Computed values

* rhombohedral Co₃Cu₃Te₂O₁₂ (R3̄, rhombohedral): r²SCAN+U with independent particles and r²SCAN+U's gap, at long wavelengths static birefringence Δn (IPA) 0.070, n(0) (IPA) 2.20
* monoclinic sodium magnesium tin telluride Na₂MgSnTe₄ (C2, monoclinic): r²SCAN+rVV10 with independent particles and G0W0's gap, at long wavelengths static birefringence Δn (IPA) 0.236, n(0) (IPA) 2.53
* rhombohedral GaLaO₃ (R3̄c, rhombohedral): r²SCAN with independent particles and HSE06's gap, at long wavelengths static birefringence Δn (IPA) 0.046, n(0) (IPA) 2.07
* chalcopyrite InLiSe₂: r²SCAN with independent particles and HSE06's gap, at long wavelengths static birefringence Δn (IPA) 0.006, n(0) (IPA) 2.32; vs measured: InLiSe2 (Pna21): refractive index = 2.2977 (single crystal, at 1000 nm, least principal value, as-grown crystal, n_X)
* orthorhombic potassium strontium tantalum oxide KSr₂TaO₅ (Immm, orthorhombic): an independent-particle absorption spectrum (r²SCAN, shifted to HSE06's gap) static birefringence Δn (IPA) 0.064, spread in the absorption edge across light polarizations 0.10 eV, n(0) (IPA) 1.88, independent-particle electronic dielectric constant 3.52, optical absorption coefficient α at 589 nm 0.00 per μm, birefringence Δn at 589 nm for a photon energy below the direct gap 0.068
* orthorhombic CrScOSe₂ (Pnma, orthorhombic): an independent-particle absorption spectrum (r²SCAN, shifted to HSE06's gap) static birefringence Δn (IPA) 0.284, spread in the absorption edge across light polarizations 0.09 eV, n(0) (IPA) 3.10, independent-particle electronic dielectric constant 9.62, theoretical maximum solar cell efficiency for a film 50 nm thick 13.4 %, calculated offset of the absorption edge above E_g 0.44 eV
* LaCuOTe (P4/nmm): r²SCAN with independent particles and HSE06's gap, at long wavelengths static birefringence Δn (IPA) 0.077, n(0) (IPA) 2.74
* monoclinic scandium vanadium oxide ScV₂O₆ (Cm, monoclinic): r²SCAN+U with independent particles and r²SCAN+U's gap, at long wavelengths static birefringence Δn (IPA) 0.318, n(0) (IPA) 2.54
* rhombohedral CaTiB₂O₆ (R3̄, rhombohedral): r²SCAN with independent particles and HSE06's gap, at long wavelengths static birefringence Δn (IPA) 0.106, n(0) (IPA) 1.89
* orthorhombic rubidium antimonide RbSb (P2₁2₁2₁, orthorhombic): an independent-particle absorption spectrum (r²SCAN, shifted to HSE06's gap) static birefringence Δn (IPA) 0.513, spread in the absorption edge across light polarizations 0.48 eV, n(0) (IPA) 2.72, independent-particle electronic dielectric constant 7.38, calculated offset of the absorption edge above E_g 0.03 eV
* huntite-type YGa₃B₄O₁₂: r²SCAN with independent particles and HSE06's gap, at long wavelengths static birefringence Δn (IPA) 0.060, n(0) (IPA) 1.77
* monoclinic silver magnesium gallium selenide AgMgGaSe₃ (Cm, monoclinic): r²SCAN+rVV10 with independent particles and HSE06's gap, at long wavelengths static birefringence Δn (IPA) 0.031, n(0) (IPA) 2.47
* tetragonal ordered BeTe₀.₅Se₀.₅ (I4̄2d, tetragonal): r²SCAN with independent particles and HSE06's gap, at long wavelengths static birefringence Δn (IPA) 0.003, n(0) (IPA) 2.51
* monoclinic copper cadmium aluminum telluride CuCdAlTe₃ (Cm, monoclinic): r²SCAN with independent particles and HSE06's gap, at long wavelengths static birefringence Δn (IPA) 0.074, n(0) (IPA) 2.80
* ilmenite-type ZnGeO₃ (R3̄, rhombohedral): r²SCAN with independent particles and HSE06's gap, at long wavelengths static birefringence Δn (IPA) 0.021, n(0) (IPA) 1.91
* orthorhombic W₃Y₂O₁₂ (Pbcn, orthorhombic): r²SCAN with independent particles and HSE06's gap, at long wavelengths static birefringence Δn (IPA) 0.005, n(0) (IPA) 1.69